Computed values

compound; system; functional; remark; result
reaction Ru(chd)(CO)3* → Ru(cyclo[CH2CHCHCHCHCH])(CO)3* + H* on Al-terminated RuAl(100) precovered with 22.3 Ru per nm²; 1.61 nm² cell, chd: 1,3-cyclohexadiene; r2SCAN+rVV10//rev-vdW-DF2; "the same calculation in rev-vdW-DF2 missed its lab check on clean surfaces' barriers; may include the slab's own magnetism; the program warned about an electronic state; the layer rearranges into a higher form than its reference, and a lower one may exist; the search may have missed a lower arrangement of the layer; it binds differently on the clean surface; further bonds break past the saddle"; change in transition-state energy from the clean surface, with both energies relative to the gas -4.69 eV
a-In-Ga-O (cation ratio In:Ga = 1:1); "In atom (bonded to 6 O; to 5 O without the defect; 2.67 Å from the defect) at interstitial H (charge +1; as a hydroxyl; nearest metals Ga at 2.5 Å, In at 2.7 Å, In at 2.7 Å, Ga at 2.8 Å and In at 3.1 Å)"; r2SCAN meta-GGA; "not checked against measurements; a learned potential made the glass; without the cell's charged background, about 0.2 eV higher per unit of positive charge; with the core hole its sign may differ"; "In 1s BE shift (initial state only) vs. mean In BE of the defect-free film 0.41 eV; In 1s BE shift (initial state only, same atom, defective minus pristine) 0.00 eV"
fluorinated monoclinic ZrO2(-111), with 18.0 F per nm²; "reaction Zr* + 4 F* + 3 iPrOH(g) → Zr vacancy + ZrF(OiPr)3(g) + 3 HF(g) at a top Zr atom (originally bonded to 6 F; already out on the surface, 6.4 Å from its lattice site), in a rebuilt form of the surface, 1.33 nm² cell"; ωB97M-V//r2SCAN+rVV10; "r2SCAN+rVV10 missed its lab check on which materials etch; the surface has many rebuilt forms, and lower ones may exist; the surface is metastable, as it has a lower form"; overall reaction energy per atom removed 3.70 eV
subsurface interstitial F under the Ru(0001) surface; the most weakly bound atom of an adsorbed layer of 5.2 F atoms/nm² (3 per cell), with the others left on the surface, most stable site 2.15 to 4.3 Å deep; r2SCAN+rVV10 on rescaled rev-vdW-DF2 geometries; "the same calculation in rev-vdW-DF2 missed its lab check on pure metals; metastable, as a structure with a displaced host atom lies lower"; relative energy vs. surface F 6.36 eV